{"formula": "Sn impurity in strained Si(001) under As (ε = −1%, Δμ_As = −0.1 eV)", "xc": "VASP (PBE)", "specific surface energy [J/m^2]": 0.399, "chemical potential Δμ at clearing [eV]": -0.885, "surface stress (mean) [N/m]": 1.69, "distance to the nearest boundary in the phase diagram [eV]": 0.78, "ΔE_seg [eV]": -0.527}